First-principles data

crystal & space group & system & method & result \\
\hline
Ti₂Pd₂Ag(100) slab & P4/mbm, No. 127 & film thickness 3.7 Å & DFT-HSE06 & calculated band gap 0.00 eV \\
Zr₃Nb₂N₅(100) slab & C2/m, No. 12 & film thickness 18.4 Å & HISS & density of states within about 0.2 eV of the Fermi energy 0.192 states/eV per atom \\